First-principles data

| compound | symmetry | case | theory | remark | result |
|---|---|---|---|---|---|
| wurtzite GaN | P63mc | Fe on Ga's site next to P on N's site, charge 0, spin 5/2, about C3v symmetry, nucleus: Ga with 3 N at 1.93 to 1.94 Å and 1 P at 2.22 Å, 3.69 Å from the atom with the most spin, mean of 3 alike | DD-PBE0 on HSE06 geometries | - | ⁶⁹Ga quadrupole coupling constant 2.58 MHz; local spin population from Voronoi analysis 0.022 electrons |
| monoclinic Ga2O3 | - | Cl_O–Zn_Ga pair, charge +1, spin 1/2, on the Ga site with 4 O at a mean 1.84 Å and the O site with 3 Ga at a mean 1.91 Å, about C1 symmetry, nucleus: Ga with 4 O at 1.81 to 1.89 Å, 3.26 Å from the atom with the most spin | DD-PBE0 on HSE06 geometries | the sign means little, as η is near 1 | ⁶⁹Ga quadrupole coupling constant -26.0 MHz |